{"formula": "Zr2VRe", "sg": "R-3m", "xc": "r²SCAN", "volume [Å³ per atom]": 18.5}
{"formula": "MgSnF6", "sg": "C2/m, #12", "xc": "r²SCAN", "volume [Å³ per atom]": 14.2}
{"formula": "CaLa2InN", "sg": "P4/mmm, #123", "xc": "MS-B86bl", "volume [Å³ per atom]": 26.3}
{"formula": "Cd4S3Se", "sg": "I4/mmm", "xc": "vdW-DF-C09", "volume [Å³ per atom]": 20.4}
{"formula": "Sr2Ag2PSb", "sg": "Amm2, #38", "xc": "PET-OMAD-S (machine-learned potential)", "volume [Å³ per atom]": 25.1}
{"formula": "Sb4O2S2TeSe", "sg": "Cm, #8", "case": "uniaxial [010] strain of -2%", "xc": "rVV10", "volume [Å³ per atom]": 24.6}
{"formula": "VMo3Ga2C2", "sg": "P3m1", "xc": "SevenNet-l3i5 (machine-learned potential)", "volume [Å³ per atom]": 13.2}
{"formula": "GaGeP", "sg": "P3m1, #156", "xc": "GGA-PBEsol", "volume [Å³ per atom]": 21.0}